{"formula": "tetragonal GeS2", "sg": "#122", "case": "(001) surface, terminated by a half layer of Ge over 2 S, from the bulk band edges", "xc": "DFT (r2SCAN)", "ionisation energy [eV]": 6.84}
{"formula": "tetragonal Bi2O2Se", "sg": "#139", "case": "(101) surface, terminated by Bi over O, from the bulk band edges", "xc": "hybrid DFT (HSE06)", "ionisation energy [eV]": 4.52, "expt.": "Bi2O2Se (I4/mmm): ionisation energy = 5.1 eV (n-type, valence band level)"}
{"formula": "Ag3MgF6", "sg": "P21/c", "case": "(001) surface, ending in F over Ag, from the bulk band edges", "xc": "hybrid DFT (HSE06)", "ionisation energy [eV]": 7.92}
{"formula": "monoclinic C8HN4O2Rb", "sg": "#14", "case": "(100) surface, terminated by OH over RbCN2, from the bulk band edges", "xc": "r2SCAN+rVV10", "ionisation energy [eV]": 5.56}
{"formula": "corundum-type Cr2O3", "case": "(0001) surface, terminated by Cr over 3 O, from the bulk band edges", "xc": "r2SCAN+U", "ionisation energy [eV]": 5.09}
{"formula": "K3ZnH5", "sg": "I4/mcm", "case": "(110) surface, ending in K2H2 over K, from the bulk band edges", "xc": "DFT (r2SCAN)", "ionisation energy [eV]": 4.40}
{"formula": "spinel CdSc2Se4", "case": "(100) surface, terminated by a half layer of Cd over 2 Se, from the bulk band edges", "xc": "hybrid DFT (HSE06)", "ionisation energy [eV]": 6.11}
{"formula": "monoclinic GaP2O6F", "sg": "#15", "case": "(021) surface, terminated by O over PO2F, from the bulk band edges", "xc": "DFT (r2SCAN)", "ionisation energy [eV]": 9.80}